Task: estimate the HISS result for an O vacancy with added 2 H near the interface of amorphous HfO2 on amorphous SiO2 (model 2) (0.3 Å into the amorphous HfO2 from interface 1) (remark: one site in one model; shallow levels aren't counted; the passivant doesn't stay bonded at the defect; includes a wider rearrangement of the stack; its depth differs with its charge).
Answer: lowest-formation-energy charge state with the Fermi level at the valence band edge of amorphous HfO₂ 4 e and stable charge state with the Fermi level at the conduction band minimum of a-HfO₂ 0.00 e

Q: What does HISS give for Al on Hf's site near the interface of amorphous HfO2 on amorphous Al2O3 (1.1 Å into the amorphous HfO2 from interface 2, at a site bonded to 6 O) (remark: one site in one model; shallow levels aren't counted; includes a wider rearrangement of the stack)?
A: The lowest-formation-energy charge state with the Fermi level at the valence band edge of amorphous HfO₂ is 1 e and the stable charge state with the Fermi level at the conduction band minimum of a-HfO₂ is -1 e.